{"compound": "Bi₃Te₂Se", "space_group": "P3m1, no. 156", "system": "uniaxial strain ε = -3% along [1-100]", "method": "PBE+D3(BJ)", "energy relative to the unstrained cell [meV/atom]": 4.752, "uniaxial stress, positive in tension [GPa]": -1.530}
{"compound": "VNbO₄", "space_group": "Cmmm, no. 65", "system": "(010) in-plane biaxial strain of +3%, no out-of-plane cell relaxation", "method": "PET-OMat-S (machine-learned potential)", "energy relative to the unstrained cell [meV/atom]": 33.72, "mean in-plane stress, positive in tension [GPa]": 14.37}
{"compound": "Fe₃Co₅", "space_group": "Pmm2, no. 25", "system": "(010) in-plane biaxial strain of +1.6%, no out-of-plane cell relaxation", "method": "MEAM (force field)", "energy relative to the unstrained cell [meV/atom]": 10.67, "mean in-plane stress, positive in tension [GPa]": 8.111}
{"compound": "chalcopyrite copper gallium diselenide", "system": "(001) in-plane biaxial strain of +3%, no out-of-plane cell relaxation", "method": "DFT-PBE", "energy relative to the unstrained cell [meV/atom]": 15.53, "mean in-plane stress, positive in tension [GPa]": 3.458}
{"compound": "Ag5CuSn2", "space_group": "Pmm2", "system": "-2% biaxial strain in the (100) plane", "method": "PET-OMAD-S (machine-learned potential)", "energy relative to the unstrained cell [meV/atom]": 5.210, "mean in-plane stress, positive in tension [GPa]": -2.691}
{"compound": "PdAuPb₄", "space_group": "I422, no. 97", "system": "(001) in-plane biaxial strain of +2.4%, no out-of-plane cell relaxation", "method": "DFT (r2SCAN)", "remark": "doubtful", "energy relative to the unstrained cell [meV/atom]": 11.99}
{"compound": "wurtzite SiGe", "space_group": "P63mc", "system": "+2.4% biaxial strain in the (11-20) plane, other dimensions held", "method": "PET-OMAD-S (machine-learned potential)", "energy relative to the unstrained cell [meV/atom]": 13.83, "mean in-plane stress, positive in tension [GPa]": 4.149}
{"compound": "SnSi₃Ge₄", "space_group": "Cm, no. 8", "system": "(001) plane strained biaxially by +0.8%", "method": "GFN1-xTB (tight binding)", "energy relative to the unstrained cell [meV/atom]": 1.291, "mean in-plane stress, positive in tension [GPa]": 1.070}
{"compound": "GeSi2O6", "space_group": "C2", "system": "+2% biaxial strain in the (001) plane", "method": "PET-MAD-S 1.6 (machine-learned potential)", "energy relative to the unstrained cell [meV/atom]": 2.641, "mean in-plane stress, positive in tension [GPa]": 1.597}
{"compound": "Nb3TaO8", "space_group": "C222", "system": "+2% biaxial strain in the (100) plane", "method": "PET-OMat-S (machine-learned potential)", "energy relative to the unstrained cell [meV/atom]": 5.917, "mean in-plane stress, positive in tension [GPa]": 3.673}
{"compound": "AlGaNP", "space_group": "Pm, no. 6", "system": "+2.25% shear, axes [001] and [100]", "method": "DFT-PBE", "energy relative to the unstrained cell [meV/atom]": 1.263, "shear stress [GPa]": 1.139}
{"compound": "MnFeNi₂", "space_group": "I-4m2, no. 119", "system": "+1.5% strain along [100], no Poisson relaxation", "method": "MEAM (force field)", "remark": "not the ground state", "energy relative to the unstrained cell [meV/atom]": 1.738, "uniaxial stress, positive in tension [GPa]": 3.169}